Simulation summary

Calculations on the gas-phase dissociative ionization e⁻ + SiMe3(OtBu) → SiMe3 + OtBu⁺ (rearranged) + 2 e⁻ with PBE0-D3(BJ)//ωB97X-D3(BJ) (remark: not checked against measurements) yield a thermochemical threshold at 0 K of 10.68 eV. Calculations on the electron-induced heterolytic cleavage FeCl₂(CO)₂ → FeCl(CO)₂⁺ + Cl⁻ in the gas phase with PBE0-D3(BJ)//ωB97X-D3(BJ) (remark: not checked against measurements) yield a thermochemical threshold at 0 K of 7.63 eV. With ωB97M-V//ωB97X-D3(BJ), we obtain for the gas-phase dissociative electron attachment e⁻ + BCl(OiPr) → BCl + OiPr⁻ (remark: not checked against measurements) a thermochemical threshold at 0 K of 2.38 eV. Calculations on the gas-phase dissociative ionization e⁻ + OMCTS → C7H21O4Si4⁺ (SMILES C[Si]1O[Si](C)(C)O[Si](C)(C)O[Si](C)(C)O1) + CH3 + 2 e⁻ (parent molecule: octamethylcyclotetrasiloxane) with ωB97M-V//ωB97X-D3(BJ) (remark: not checked against measurements) yield a thermochemical threshold at 0 K of 9.60 eV. With PBE0-D3(BJ)//ωB97X-D3(BJ), we obtain for the gas-phase ion-pair formation e⁻ + SnCl3(OAc) → SnCl2(OAc)⁺ + Cl⁻ + e⁻ (remark: not checked against measurements) a thermochemical threshold at 0 K of 7.56 eV. Calculations on the electron-induced ion-pair dissociation of gaseous Ni(CO)₂(PH₃) into PH₃⁺ and Ni(CO)₂⁻ with B2GP-PLYP-D3(BJ)//ωB97X-D3(BJ) (remark: not checked against measurements; the double hybrid and the other functionals disagree; spin-contaminated) yield a thermochemical threshold at 0 K of 12.45 eV. With PBE0-D3(BJ)//ωB97X-D3(BJ), we obtain for the gas-phase dissociative ionization e⁻ + SnMe3(NC4H8) → SnMe3⁺ + NC4H8 + 2 e⁻ (ligand: pyrrolidino) (remark: not checked against measurements) a thermochemical threshold at 0 K of 8.83 eV. With r2SCAN-D4//ωB97X-D3(BJ), we obtain for the gas-phase EI fragmentation Te(CF₃)Cl + e⁻ → [Te(CF₃)]⁺ + Cl + 2e⁻ (remark: not checked against measurements) a thermochemical threshold at 0 K of 11.74 eV.